DFT results

| Crystal | Symmetry | Method | Surface energy [J/m2] |
|---|---|---|---|
| monoclinic YSb3Te6(001) | No. 11 | r2SCAN+rVV10 | 0.29 |